Simulation summary

We ran DFT-PBEsol on Ca2Co2SiSn [P4mm] (1/1 superlattice) and found that its ΔH_f is -0.44 eV/atom.
When La2Co2Si3Ge3 [Pmm2] (1 + 1 superlattice) is calculated with PET-OMat-S (machine-learned potential), the G_H is 57.11 GPa, the isotropic Young's modulus in the Voigt–Reuss–Hill (VRH) scheme is 144.3 GPa, the polycrystalline Poisson's ratio ν (Hill average) is 0.264, the polycrystalline longitudinal sound velocity is 5.243 km s⁻¹, the isotropic aggregate V_S is 2.971 km s⁻¹ and the θ_D from elastic constants is 375.9 K.
We ran DFT-PBEsol on Cd4SeTe3 [P3m1] and found that its effective mass of electrons is 0.05 m_e.
We ran DFT-r2SCAN on In2LaPd2Sc [P-3m1] and found that its mean atomic volume is 22.4 Å³ per atom.
When Sr2Pd2Ga [Fdd2] is calculated with PET-OMat-S (machine-learned potential), the ΔH_f is -0.68 eV/atom.
We ran mBJ on GeO4Zr [Cmmm] and found that its hole conductivity effective mass (directional harmonic mean) is 2.049 m_e.
When HfSeTe [P-3m1] is calculated with BEEF-vdW, the mean atomic volume is 30.0 Å³ per atom.
We ran r2SCAN+SOC on A15 Nb3Te and found that its density of states within about 0.4 eV of the Fermi energy is 0.487 states/eV per atom.